First-principles data

formula & space group & system & functional & remark & minimum resonant phonon-scattering frequency, sharp or broad, from the phase shifts δ(ω) [THz] \\
\hline
ZnInGaO4 & R3m & Er on Zn's site, ordered model, charge +1 & HSE06 (partly with r²SCAN force constants) + T-matrix & not checked against measurements; the defect's scattering is probably a little low; a charged defect's resonance can depend on the cell's size; the real, disordered material conducts heat much less well & 2.5 \\
zinc-blende SiC & - & carbon vacancies, defect charge of +2 & PBEsol (partly with r²SCAN force constants) + T-matrix & not checked against measurements; the defect's scattering is probably a little low; a charged defect's resonance can depend on the cell's size; from a small supercell, whose images affect the defect strongly; a lower structure may have been missed; this charge state may not be the stable one & 5.6 \\
wurtzite AlN & P63mc & interstitial Ti, charge +2, 2 unpaired electrons & HSE06 (partly with r²SCAN force constants) + T-matrix & not checked against measurements; the defect's scattering is probably a little low; a charged defect's resonance can depend on the cell's size; leaves out scattering by the defect's spin or reorientation & 4.5 \\
wurtzite GaN & #186 & Ce$_{Ga}$ defect, defect charge of +1 & r²SCAN + T-matrix & not checked against measurements; the defect's scattering is probably a little low; a charged defect's resonance can depend on the cell's size & 2.3 \\
diamond (C) & - & Ga$_{C}$ defect, defect charge of -1 & r²SCAN + T-matrix & not checked against measurements & 8.5 \\
corundum (Al$_{2}$O$_{3}$) & - & Mo$_{Al}$ defect, defect charge of +3 & PBEsol (partly with r²SCAN force constants) + T-matrix & not checked against measurements; the defect's scattering is probably a little low; a charged defect's resonance can depend on the cell's size & 4.1 \\
BN & #216 & Ge$_{B}$ defect, defect charge of +1 & HSE06 (partly with r²SCAN force constants) + T-matrix & not checked against measurements; the defect's scattering is probably a little low; a charged defect's resonance can depend on the cell's size; from a small supercell, whose images affect the defect strongly & 7.9 \\
alpha-Ga2O3 & R-3c & vacancy on Ga's site, charge -3 & r²SCAN + T-matrix & not checked against measurements; the defect's scattering is probably a little low; a charged defect's resonance can depend on the cell's size; the change in the bonds probably reaches beyond the atoms calculated; a lower structure may have been missed; this charge state may not be the stable one & 4.0 \\